1. hydroxylated (101) face of α-cristobalite SiO2 with 4.9 OH nm⁻² present as single silanols, band of the O-H stretch of OH bonded to Si (one mode per cell) at the reacting site after the step Al-O-H* + HfCl4 → Al-O-HfCl3* + HCl (earlier: AlMe3 monomer binds at O-H and loses Me as CH4, then H2O replaces the grafted group's Me with OH, releasing CH4 (twice)), in-plane cell area of 1.6 nm²: r²SCAN+rVV10 (remark: the product may have lower forms) ⟨d⟩ of the stretching bonds 0.962 angstrom, Cartesian harmonic force constant k coupling the two atoms along their bond 49.8 eV/Å²